Calculated properties

Ca1 Li1 Sn1 [P6<sub>3</sub>/mmc] / PET-OMAD-S (machine-learned potential) / min. optical phonon freq. at Γ (imag. as negative) 55.90 cm^-1
WZ gallium monoarsenide / GGA-PBE / Voigt–Reuss–Hill shear modulus 39.96 GPa / VRH Young's modulus 98.34 GPa / C11 120.2 GPa / C12 37.94 GPa / C13 23.19 GPa; vs experimental value: GaAs (phase not stated): shear modulus 46.6 GPa (isotropic average); GaAs (zincblende, F-43m): Young's modulus 120 GPa
alpha-titanium [P6<sub>3</sub>/mmc] / WC (remark: doubtful) / Fermi velocity averaged over the Fermi surface 2.498 10⁵ m/s
MgZn2O3 [P63mc] / rSCAN (remark: doubtful: it includes the strain energy of another functional's geometry) / E<sub>form</sub> -2.1 eV atom⁻¹
O3 Sc1 Y1 [R3c], [0001] axis strained uniaxially by -2.25% / DFT-LDA / CBM effective mass 0.94 m_0
Hf1 O6 Sn1 Zn2 [R3], at 16 GPa / HSE06@PBE / calculated lowest direct band-gap energy E<sub>dir</sub> 5.076 eV
As1 Ga1 In1 N1 [P3m1] / optB88-vdW / E<sub>form</sub> -0.1 eV atom⁻¹
Au1 Pd1 Sb4 Sn4 [C222] / MACE-MPA-0 (machine-learned potential) (remark: without LO-TO splitting) / maximum zone-center phonon frequency (no LO-TO splitting) 118 cm^-1
rutile VO2 [P42/mnm], spins alternating (001) planes / r2SCAN meta-GGA / DOS near E<sub>F</sub> (about ±0.4 eV) 0.704 states/eV per atom / largest single-site spin moment (m<sub>max</sub>) 0.734 μ_B
Mn2 Mo1 [P6<sub>3</sub>/mmc] / GGA-PBE / D<sub>calc</sub> 9.218 g/cm3 / nearest-neighbor distance averaged over all atoms 2.455 Å / unit-cell parameter a 4.704 Å / lattice parameter c 7.739 Å / avg. NN distance at the Mn site (6 neighbors) 2.370 Å
Mg3ZnO4 [Imm2], -1% uniaxial strain along [100] / GGA-PBE / average volume per atom 11 Å^3/atom
ordered Ge<sub>0.3</sub>Si<sub>0.7</sub> [Cm], uniaxial ε_[100] = +2.4%, ε<sub>⊥</sub> = 0 / HSE06@PBE / calculated lowest direct band-gap energy E<sub>dir</sub> 1.212 eV